Compound & Symmetry & Method & Atomic volume [Å³ per atom] \\
\hline
zinc-blende BePo & - & r2SCAN & 25.3 \\
Pb8Sn2SeS5Te4 & Amm2 & r2SCAN & 30.4 \\